First-principles data

1. rock salt Al0.67Sc0.33N with In on 12.5% of the cation sites, stress-free, one quasi-random Al26Sc16In6N48 cell: r2SCAN+rVV10 (remark: not checked against measurements) cell parameter a 4.297 Å
2. zinc and titanium co-doped AlN, hexagonal BN-like polymorph with planarity enforced, 12.5% and 12.5% of cation sites respectively, fully relaxed, single Al36Zn6Ti6N48 SQS: LDA (remark: not checked against measurements) cell parameter a 3.311 Å, lattice constant c 4.177 Å
3. anatase TiO2 with 1 Y for Ti and 1 interstitial Li in 8 formula units, lowest arrangement found, stress-free, space group Cm, the ideal anatase cell's axes a ≤ b: LDA (remark: not checked against measurements; functionals give different space groups) lattice parameter along the a axis 3.757 Å, unit cell parameter b 3.833 Å, lattice parameter c 9.885 Å, V_cell/Z 35.59 Å³, greatest deviation of any interaxial angle from 90° 0.2 °
4. wurtzite GaN doped with 33.3% Sc on the cation sites, (0001) film, in-plane biaxial strain -3%, a single quasi-random Ga32Sc16N48 configuration: PBEsol (remark: not checked against measurements) cell parameter a 3.200 Å, lattice constant c 5.349 Å
5. polar orthorhombic (Pca21) Hf0.5Zr0.5O2 with Mg on 3.12% of the cation sites and compensating vacancies on 1.56% of the O sites, fully relaxed, single Zr16Hf15MgO63 SQS: LDA (remark: not checked against measurements) cell parameter a 5.188 Å, b-axis lattice parameter 4.996 Å, lattice constant c 5.026 Å
6. polar orthorhombic (Pca21) ZrO2 with Al on 3.12% of the cation sites, Sc on 3.12% of the cation sites and compensating vacancies on 1.56% of the O sites, stress-free, one quasi-random Zr30AlScO63 cell: HSE06 (remark: not checked against measurements) cell parameter a 5.255 Å, b-axis lattice parameter 5.047 Å, lattice constant c 5.079 Å
7. magnesium and tantalum co-doped zinc blende AlN, 4.17 at.% Mg and 2.08 at.% Ta on the cation sublattice, fully relaxed, single Al45Mg2TaN48 SQS: LDA (remark: not checked against measurements) cell parameter a 4.365 Å
8. a (100) superlattice of rutile TiO2 and ZrO2, 3 and 3 cation planes in turn, stress-free, space group P2, the ideal rutile cell's axes: LDA (remark: not checked against measurements) lattice parameter along the a axis 4.688 Å, unit cell parameter b 4.660 Å, lattice parameter c 3.118 Å, V_cell/Z 34.06 Å³, greatest deviation of any interaxial angle from 90° 0.4 °
9. (110)-oriented TiO2/ZrO2 superlattice in the rutile structure, alternating 3 and 1 cation layers, stress-free, space group Pm, axes of the ideal rutile cell with a ≤ b: PBEsol (remark: not checked against measurements; the rutile cell can't hold a distortion that may lower it; functionals give different space groups) lattice parameter along the a axis 4.689 Å, unit cell parameter b 4.689 Å, lattice parameter c 3.037 Å, V_cell/Z 33.37 Å³, greatest deviation of any interaxial angle from 90° 1.6 °
10. Pd5TlSe (P4/mmm): r²SCAN unit-cell edge length a 4.071 Å, lattice parameter c 7.130 Å
11. wurtzite AlN with 4.17% In and 4.17% Y on the cation sublattice, fully relaxed, single Al44In2Y2N48 SQS: LDA (remark: not checked against measurements) cell parameter a 3.135 Å, lattice constant c 4.997 Å
12. Au1 Na2 (I4/mcm, No. 140): r²SCAN unit-cell edge length a 7.334 Å, lattice parameter c 5.555 Å; vs measured: a = 7.417, c = 5.522 Å (CuAl2 type)